DFT results

At the DD-PBE0 on HSE06 geometries level, a substitutional Mo impurity at the Si site in beta-CSi (3C polytype, charge 0, spin 1, about Td symmetry, nucleus: Mo with 4 C at 2.03 Å, part of the defect and with the most spin) (remark: transition-metal guests' couplings missed their lab check; the orbital term is left out, and may be large) shows an isotropic ⁹⁵Mo hyperfine coupling a of 52.5 MHz and an axial ⁹⁵Mo hyperfine coupling b (A∥ = a + 2b) of 0.00 MHz.